Calculated properties

At the BEEF-vdW level, the (010) surface of La2Mo2C3 in C2/m (8.6 Å film) shows a work function of 3.2 eV.
At the OFR2 level, the (100) surface of Sc3AsTe in P21/m (19.2 Å film) shows a work function of 2.7 eV.
At the PBEsol level, the (11-20) surface of hexagonal palladium monotelluride (6.2 Å film) shows a work function of 4.7 eV.
According to HSE03, a sheet of HfTaSe2Te2 in Cm (1 layer) (remark: doubtful) has a work function of 4.5 eV.
At the PBEsol level, the (100) surface of Pd4Ge in Cmmm (4.0 Å film) shows a work function of 5.0 eV.
According to HSE06, a (001) film of PdAu2Cu2Zn2 (about 12 Å thick (on the ordered crystal's own axes), with In for the outermost Au) has a work function of 4.2 eV.
According to WC, the (11-20) surface of PdPt2Co in R-3m (8.1 Å film) has a work function of 4.8 eV.
According to r²SCAN, the (110) surface of CuPt2Ti in P4/mmm (11.4 Å film) has a work function of 4.8 eV.
At the MS0 level, the (100) surface of MgSn2 in C2/m (9.5 Å film) shows a work function of 4.3 eV.
At the HSE06 level, the (110) surface of Al2AuSc3 in P4/mmm (12.0 Å film) shows a work function of 3.9 eV.
According to r2SCAN+D3(BJ), a 2D form of AlInTe3 in R3m (1 layer) (remark: doubtful) has a work function of 5.4 eV.
At the HISS level, the (001) surface of Hf3TiIn in Cmcm (6.5 Å film) shows a work function of 4.0 eV.